Computed values

amorphous ternary oxide containing indium and gallium in a mole ratio of 2 to 1, O atom (bonded to 3 In and 1 Ga; to 2 In and 1 Ga without the defect; 2.82 Å from the defect) at an O vacancy holding one H (charge +1; as H on metal; the missing O was bonded to 2 In and 2 Ga; nearest metals In at 1.9 Å, Ga at 2.0 Å, In at 2.1 Å, Ga at 2.9 Å and Ga at 3.6 Å) / HSE06 on r²SCAN geometries (remark: such values missed their lab check; a learned potential made the glass; includes a lasting rearrangement of the glass) / quadrupole coupling C_Q of ¹⁷O -3.41 MHz
amorphous phase of In-Ga-Zn-O with 2:3:1 cation stoichiometry, O atom (bonded to 2 In and 1 Ga; to 3 In and 1 Ga without the defect; 3.43 Å from the defect) at interstitial H (charge -1; as a hydroxyl; nearest metals In at 2.6 Å, Ga at 2.6 Å, In at 2.7 Å, Ga at 2.8 Å and In at 2.8 Å) / HSE06 on r²SCAN geometries (remark: such values missed their lab check; a learned potential made the glass; metals trap two of the electrons, and in HSE06 such forms are almost never as stable as charge +1; includes a lasting rearrangement of the glass) / quadrupole coupling C_Q of ¹⁷O 5.33 MHz
In2O3 in the amorphous state, O atom (bonded to 3 In; 1.90 Å from the defect) at interstitial H (charge +1; as a hydroxyl; nearest metals In at 2.4 Å, In at 2.7 Å, In at 2.7 Å, In at 2.8 Å and In at 2.8 Å) / HSE06 on r²SCAN geometries (remark: such values missed their lab check; a learned potential made the glass) / quadrupole coupling C_Q of ¹⁷O 4.41 MHz
amorphous ternary oxide containing gallium and zinc in a mole ratio of 5 to 1, O atom (bonded to 2 Ga and 2 Zn; 3.38 Å from the defect) at interstitial H (charge +1; as a hydroxyl; nearest metals Ga at 2.4 Å, Ga at 2.4 Å, Ga at 2.6 Å, Zn at 2.7 Å and Zn at 3.1 Å) / HSE06 on r²SCAN geometries (remark: such values missed their lab check; a learned potential made the glass) / quadrupole coupling C_Q of ¹⁷O 2.93 MHz
amorphous phase of In-Ga-Zn-O with 2:1:3 cation stoichiometry, O atom (bonded to 2 In, 1 Ga and 1 Zn; to 1 In, 1 Ga and 1 Zn without the defect; 2.62 Å from the defect) at interstitial H (charge -1; as H on metal; nearest metals Zn at 1.9 Å, In at 1.9 Å, Zn at 2.1 Å, Zn at 2.2 Å and In at 3.4 Å) / HSE06 on r²SCAN geometries (remark: such values missed their lab check; a learned potential made the glass; usually not the lowest form at this charge; includes a lasting rearrangement of the glass) / quadrupole coupling C_Q of ¹⁷O 3.62 MHz
amorphous phase of In-Ga-Zn-O with 2:1:2 cation stoichiometry, O atom (bonded to 2 In, 1 Ga and 1 Zn; 3.35 Å from the defect) at an O vacancy with one H 3.5 Å away (charge -1; as H on metal; the missing O was bonded to 2 In and 1 Zn; the metals nearest to the vacant site are In at 1.6 Å, Zn at 1.7 Å, Zn at 1.8 Å, In at 3.6 Å and Zn at 4.0 Å) / HSE06 on r²SCAN geometries (remark: such values missed their lab check; a learned potential made the glass; metals trap two of the electrons, and in HSE06 such forms are almost never as stable as charge +1) / quadrupole coupling C_Q of ¹⁷O 2.49 MHz
amorphous In-Ga oxide (In:Ga = 3:1), O atom (bonded to 2 In and 1 Ga at 1.91 to 2.12 Å), defect-free, quenched sample 6 / HSE06 on r²SCAN geometries (remark: such values missed their lab check; a learned potential made the glass) / quadrupole coupling C_Q of ¹⁷O 5.01 MHz
amorphous phase of In-Ga-Zn-O with 1:1:4 cation stoichiometry, O atom (bonded to 1 Ga and 3 Zn at 1.85 to 2.08 Å), melt-quench model no. 6, without defects / HSE06 on r²SCAN geometries (remark: such values missed their lab check; a learned potential made the glass) / quadrupole coupling C_Q of ¹⁷O 2.94 MHz
amorphous Ga-Zn oxide (Ga:Zn = 1:5), O atom (bonded to 2 Ga and 1 Zn; 2.99 Å from the defect) at an O vacancy holding two H (charge 0; as two H on metals; the missing O was bonded to 2 Ga and 1 Zn; nearest metals Ga at 1.8 Å, Zn at 2.0 Å, Ga at 2.8 Å, Zn at 3.2 Å and Zn at 3.3 Å) / LAK on r²SCAN geometries (remark: such values missed their lab check; a learned potential made the glass; includes a lasting rearrangement of the glass) / quadrupole coupling C_Q of ¹⁷O 5.26 MHz
amorphous ternary oxide containing indium and zinc in a mole ratio of 1 to 2, O atom (bonded to 2 In and 3 Zn; 3.73 Å from the defect) at two interstitial H from a split H2 (charge 0; as one H on metal and a hydroxyl; the metals nearest to either H are Zn at 1.6 Å, Zn at 2.4 Å, Zn at 2.4 Å, Zn at 2.5 Å and In at 2.6 Å) / r2SCAN (remark: such values missed their lab check; a learned potential made the glass) / quadrupole coupling C_Q of ¹⁷O -1.90 MHz / field-gradient asymmetry η 0.45
amorphous In-Ga oxide (In:Ga = 1:2), O atom (bonded to 1 In and 2 Ga; 3.02 Å from the defect) at an O vacancy (charge 0; the missing O was bonded to 1 In and 3 Ga; nearest metals Ga at 1.6 Å, Ga at 1.7 Å, Ga at 2.3 Å, In at 2.7 Å and Ga at 3.2 Å) / HSE06 on r²SCAN geometries (remark: such values missed their lab check; a learned potential made the glass) / quadrupole coupling C_Q of ¹⁷O 4.67 MHz
amorphous In-Ga oxide (In:Ga = 1:1), O atom (bonded to 1 In and 2 Ga; 3.32 Å from the defect) at interstitial H (charge -1; as a hydroxyl; nearest metals In at 2.4 Å, Ga at 2.4 Å, Ga at 2.5 Å, Ga at 2.8 Å and Ga at 3.1 Å) / LAK on r²SCAN geometries (remark: such values missed their lab check; a learned potential made the glass; it may ionize in a larger cell; metals trap two of the electrons, and in HSE06 such forms are almost never as stable as charge +1) / quadrupole coupling C_Q of ¹⁷O 5.32 MHz